Simulation summary

Q: What does r2SCAN+rVV10 give for Rb2LiAlBr6 [#164]?
A: The nearest-neighbour Al–Br distance is 2.51 Å, the nearest-neighbour Li–Br distance is 2.65 Å and the nearest-neighbour Rb–Br distance is 3.65 Å.

Task: estimate the r2SCAN+rVV10 shifted to the HSE06 gap result for RbTlB2Br8 [#148].
Answer: refractive index extrapolated to infinite wavelength 1.85, electronic dielectric constant 3.44, refractive index at 589 nm 1.89, Δn (long-wavelength limit) 0.000, birefringence at 589 nm 0.001 and Abbe number 32

Q: What does r2SCAN give for La2Rh3CuAl4 [#115]?
A: The density of states at the Fermi energy is 0.68 per eV per atom.

When YMo2Fe10 (ThMn12 type, I4/mmm) is measured, the saturation moment per atom is 1.31 μB (average per 3d transition metal atom).
Q: What does r2SCAN give for YMo2Fe10 [#71]?
A: The volume magnetization μ_0M is 1.52 T and the spin polarization at the Fermi level is -28 %.

Task: estimate the r2SCAN result for Zr5Fe [#12].
Answer: elastic constant C46 -13.2 GPa

Q: What does r2SCAN give for Pd4Cu5Al [#2]?
A: The elastic constant C24 is -8.1 GPa, the elastic constant C25 is 8.7 GPa, the elastic constant C26 is 13.9 GPa, the elastic constant C34 is -13.3 GPa, the elastic constant C35 is -23.7 GPa and the elastic constant C36 is 3.6 GPa.

Task: estimate the r2SCAN shifted to the HSE06 gap + SOC result for TlBi(SeO4)2 [#148].
Answer: index of refraction at 589 nm for light polarized perpendicular to the c-axis 2.00 and real part of the refractive index for E ∥ c at 589 nm 2.02

Q: What does r2SCAN give for HoAcO3 [#62]?
A: The nearest-neighbour Ho–O distance is 2.24 Å and the nearest-neighbour Ac–O distance is 2.48 Å.